DFT results

Compound; Space group; Case; Method; Result
Bi1 Ga2 O4; I4₁/amd; -; r2SCAN; net spin moment 0.00 Bohr magnetons per atom
Be2 Cl1 F7; Cc; -; r2SCAN+rVV10; mean atomic volume 13.2 A^3/atom
C1 Mg8 N4 Nb1 O7 Ti3; P3m1; -; r2SCAN, for the best-conducting or the mean polarisation; energy of the lowest-lying plasmon mode for the most conducting or the mean polarization 1.74 eV
Sc2MgB6; Cmmm; -; r2SCAN; "ρ 3.35 g cm⁻³; E_hull (compound itself excluded from the hull) 1 meV atom⁻¹; cohesive energy per atom 5.88 eV atom⁻¹; electronic DOS g(EF) 0.17 per eV per atom"
Mo3Re2Si3; I4/m; -; r2SCAN; mean atomic volume 13.9 A^3/atom
Mg1 Mn1 Pd1; P4/nmm; -; r2SCAN; "maximum atomic magnetic moment μ_max 3.98 Bohr magnetons; saturation magnetisation μ_0M_s 0.00 T; absolute value of the spin polarization at EF 0.00 %; min(E_non-FM) − EFM -196.5 meV per magnetic atom"
Cd1 Cs1 Rb1 Sn1 Te4; I222; -; r2SCAN+rVV10; mean atomic volume 37.4 A^3/atom
(110)-oriented Al2 As1 Sb1 surface; I4̄2d; -; r2SCAN; valence band maximum below the vacuum level 5.33 eV
Ag1 Se1; Pbca; temperature: 300, bands: hse06, carriers: holes, doping: 19; phonons at Γ and the response to a field (r2SCAN); "static relative permittivity supplied to AMSET 14.5; effective PO phonon energy ħω_PO 7 meV"
Mg3 N4 W1; Pmn2₁; -; r2SCAN; bulk modulus B 130 GPa
Au2 Cu1 Zn3; P4/mmm; -; r2SCAN; ΔHf -0.18 eV atom⁻¹
Ga5 Si1 Sr1; P4/mmm; -; r2SCAN; "second-largest principal plasma energy ħω_p as a fraction of the largest 1; solar absorptance of a flat surface 29 %; daylight transmittance at a film thickness of 10 nm 20 %; quasi-static Q_LSPR (−ε1/ε2) at 300 nm 1.56; reflectivity at 300 nm 80 %; variation of reflectance R with polarisation at 300 nm 9 points"